Formula & System & Method & Remark & ALD window lower temperature limit, 50–400 °C scan [°C] \\
\hline
thermal ALD of Ni on Ni(111) from Ni(Me-amd)2, then N2H4 & doses: 10 Pa for 2 s then 100 Pa for 10 s, with 5 s purges, Me-amd: N,N'-dimethylacetamidinate & a mean-field microkinetic model on rev-vdW-DF2 (worse than guessing on published processes) & this model missed its lab check; the model has no sink for the precursor's carbon, so any that stays limits growth; saturation is unsure, as dense layers rebuild the surface; the precursor may go on decomposing, so the real window may end far lower; the film may be impure & 325 \\